Compound	Space group	Theory	Result
weberite strontium pyroantimonate	-	DFT-r2SCAN	shear modulus G 88.9 GPa; elastic modulus (E) 222 GPa; ν 0.25; mass density 5.87 g cm⁻³; bulk modulus (K) 149 GPa; universal anisotropy factor AU 0.15
PbAmF7	P2_1	r2SCAN shifted to the HSE06 gap	refractive index in the long-wavelength limit 1.76; electronic dielectric constant 3.10; index of refraction n for 589 nm light 2.34; Δn(λ → ∞) 0.046; Δn(589 nm) 0.402; optical absorption edge at 1 μm⁻¹ (direct transitions only) 1.99 eV
MoCrIr2	Pmm2	DFT-r2SCAN	formation enthalpy -0.29 eV atom⁻¹
La2Ir2Si2C	C2/m	DFT-r2SCAN	calculated energy gap including spin-orbit interaction 0.00 eV
Ti2Pt4Zn3	C2/m	DFT-r2SCAN	3d-projected electron count per Ti site in the occupied bands 3.0; occupied Ti 3d band centre relative to EF -2.84 eV; 5d-projected electron count per Pt site in the occupied bands 9.1; occupied Pt 5d band centre relative to EF -4.16 eV; 3d-projected electron count per Zn site in the occupied bands 10; occupied Zn 3d band centre relative to EF -7.85 eV
Y3TiAl8	R3m	DFT-r2SCAN	Bader volume averaged over Y sites 16.6 Å³; Bader volume averaged over Ti sites 15.8 Å³; Bader volume averaged over Al sites 20.6 Å³
Cs4PdGe2O7	P-1	DFT-r2SCAN	5p-projected electron count per Cs site in the occupied bands 5.9; occupied Cs 5p band centre relative to the VBM -7.72 eV; 4d-projected electron count per Pd site in the occupied bands 8.6; occupied Pd 4d band centre relative to the VBM -1.56 eV; 4s-projected electron count per Ge site in the occupied bands 0.5; occupied Ge 4s band centre relative to the VBM -7.20 eV
LaScZn2Ga2	P-3m1	DFT-r2SCAN	3d-projected electron count per Zn site in the occupied bands 9.9; occupied Zn 3d band centre relative to EF -7.49 eV; 4s-projected electron count per Ga site in the occupied bands 1.3; occupied Ga 4s band centre relative to EF -6.55 eV; 4p-projected electron count per Ga site in the occupied bands 2.9; occupied Ga 4p band centre relative to EF -2.20 eV
C10H14N2O4	P-1	r2SCAN+rVV10	2p-projected electron count per N site in the occupied bands 3.5; occupied N 2p band centre relative to the VBM -6.20 eV
ScAgGa	P-6m2	DFT-r2SCAN	elastic tensor component C11 190 GPa; elastic tensor component C12 66.7 GPa; elastic tensor component C13 57.1 GPa; elastic tensor component C33 118 GPa; elastic tensor component C44 43.4 GPa
Tm5Si2Sb2	Cmce	DFT-r2SCAN	CIELAB lightness L* 73; CIELAB a* -2; colour coordinate b* 7; CIELAB chroma C* 7
ThCr2Si2-type BaZn2P2	-	DFT-r2SCAN	slope of Eg versus pressure -37.2 meV/GPa; calculated ∂Eg/∂(ln V) 2.25 eV; bulk modulus (K) 60.5 GPa